Simulation summary

According to rVV10, C₅FeO₅ (C2/c) (ε_biax = +2% in the (001) plane) has a strain energy of 0.569 meV per atom and an average in-plane normal stress (+ tensile, − compressive) of 0.274 GPa.